Simulation summary

[PBEsol0] GaAl3AsSb3 in R3m, #160, +1.5% uniaxial strain along [1-100]: computed bandgap = 1.37 eV
[RS-DDH] strontium tin sulfide Sr6SnS8 in Fm-3m, #225: computed bandgap = 2.69 eV